DFT results

Li9Al10O19 (R3) by r2SCAN meta-GGA => shear modulus 93 GPa, elastic modulus 229 GPa
AgCd2AlTe4 (silver cadmium aluminum telluride) (I-4) by r2SCAN meta-GGA => calculated lowest direct bandgap 1.26 eV
Ni2(PO4)F (Cc) by r2SCAN meta-GGA => formation energy per atom -1.96 eV per atom
Li3ScTiV3Co5Ge5 (Imm2) by r²SCAN+rVV10 => volume 12.6 Å³/atom
(111)-oriented Te4S surface (C2) by r²SCAN+rVV10 => surface energy per unit area 0.29 J/m²
Ta2MoTcNi2B4 (Pmm2) by a learned potential, harmonic, on a structure that the potential relaxed and DFT didn't => lowest Γ-point optical phonon frequency from a machine-learned potential (negative if imaginary) 141 cm⁻¹, ω_max(Γ) (MLIP, no LO-TO splitting) 664 cm⁻¹, lowest vibrational wavenumber among modes that double the unit cell (machine-learned force field, negative when imaginary) 89 cm⁻¹, largest imaginary phonon frequency from a machine-learning potential (given as negative, 0 if none) 0 cm⁻¹, phonon ω_max (MLIP) 664 cm⁻¹, average phonon frequency from a machine-learning interatomic potential 345 cm⁻¹
Ca2Ti3O8 (calcium titanium oxide) (R-3m) by PBE0 => net spin moment 0.00 μB/atom
Rb2K4O (rubidium potassium oxide) (P21/m), (010) face by r2SCAN meta-GGA => surface energy per unit area 0.10 J/m²
SnAs (tin arsenide) (R-3m) by HSE06 hybrid DFT => formation energy per atom -0.04 eV per atom
ZrSn2O6 (zirconium tin oxide) (Cmmm), (010) face by r2SCAN meta-GGA => surface energy per unit area 1.17 J/m²
CsBiSb (cesium bismuth antimonide) (C2/m), temperature: 600, bands: hse06, carriers: holes, doping: 19 by AMSET without the carriers' screening of phonons (r²SCAN's bands fitted to HSE06's, with spin-orbit coupling) => Seebeck coefficient calculated with AMSET at 600 K and a hole concentration of 10¹⁹ cm⁻³ 347 μV/K
LiAgCdSnSe4 (I-4) by r2SCAN meta-GGA => formation energy per atom -0.68 eV per atom